Formula  Symmetry  System  Functional  Remark  Result
Cu7BiO12  Im-3  neutral C interstitial, 40-atom cell  DFT-r2SCAN  -  DOS within ~0.4 eV of E$_{F}$ 0.360 states/eV per atom
ZrSiC2  P3m1  neutral C vacancy (4-fold site), 36-atom cell  r2SCAN+D3(BJ)  -  maximum atom-resolved spin moment 0.000 μ_B
AsSeCl  C2/m  sheet, 2 layers  EV93  -  electron band mass 0.57 m_e
In$_{3}$Ga$_{3}$As$_{2}$Sb$_{4}$  Pmm2  B replacing Ga (B$_{Ga}$) (site 1 of 3), 1/6 substitution  DFT-HSE06  -  calculated widest gap in the density of states around E$_{F}$ 0.276 eV; calculated highest occupied to lowest unoccupied eigenvalue gap 0.276 eV
ordered Zr$_{0.25}$Ti$_{0.75}$PtSi  Pm  neutral Ti monovacancy (V$_{Ti}$) (site 1 of 3), cell size N$_{atoms}$ = 24  r2SCAN+SOC  -  DOS within ~0.4 eV of E$_{F}$ 0.493 states/eV per atom
Cs$_{2}$MoBr$_{6}$  Fm$\bar{3}$m  Se replacing Br (Se$_{Br}$), 1/24 substitution  r2SCAN+rVV10  -  DOS within ~0.4 eV of E$_{F}$ 0.257 states/eV per atom; near-E$_{F}$ spin polarization 98.54 %; total magnetic moment per cell 7 μ_B; maximum atom-resolved spin moment 1.632 μ_B
ordered Mg$_{0.2}$Zn$_{0.8}$O  Immm  -  DFT-r2SCAN  -  electron band mass 0.24 m_e
VMnIrNi  Pmmm  neutral antisite Mn on the Ir sublattice (Mn$_{Ir}$), cell size N$_{atoms}$ = 32  N12  doubtful  DOS within ~0.4 eV of E$_{F}$ 1.012 states/eV per atom; near-E$_{F}$ spin polarization -13.26 %; total magnetic moment per cell 15.57 μ_B; maximum atom-resolved spin moment 2.335 μ_B